Simulation summary

At the EAM (force field) level, L12 PdCu3 shows a wavenumber of the lowest-lying optical phonon at the Brillouin zone centre (negative if imaginary) of 140.0 1/cm. According to PET-OMat-S (machine-learned potential), CaMgGe [F-43m] has a wavenumber of the lowest-lying optical phonon at the Brillouin zone centre (negative if imaginary) of 194.1 1/cm, a Tr(κ_L)/3 at 300 K of 3.453 W/(m K) and a mean κ_lat of the monoisotopic crystal at T = 300 K of 3.522 W/(m K). At the MACE-MPA-0 (machine-learned potential) level, TiTaCo2Si2 [Amm2] (remark: doubtful: it relaxed to a cell whose proportions differ from the given one's by over 8%) shows a wavenumber of the lowest-lying optical phonon at the Brillouin zone centre (negative if imaginary) of 58.14 1/cm. At the LDA level, Hf2MoPd [P4/mmm] shows a wavenumber of the lowest-lying optical phonon at the Brillouin zone centre (negative if imaginary) of 80.59 1/cm. According to PBEsol, XA-type Fe2CoSi has a wavenumber of the lowest-lying optical phonon at the Brillouin zone centre (negative if imaginary) of 268.2 1/cm. According to PET-OMat-S (machine-learned potential), Ag2CuSn [P4/mmm] has a wavenumber of the lowest-lying optical phonon at the Brillouin zone centre (negative if imaginary) of 55.79 1/cm. At the CHGNet 0.3.0 (machine-learned potential) level, AuAg2 [C2/m] (-0.75% biaxial strain parallel to (001)) shows a wavenumber of the lowest-lying optical phonon at the Brillouin zone centre (negative if imaginary) of 41.44 1/cm. At the SevenNet-l3i5 (machine-learned potential) level, L12 Fe3Ge shows a wavenumber of the lowest-lying optical phonon at the Brillouin zone centre (negative if imaginary) of 122.1 1/cm.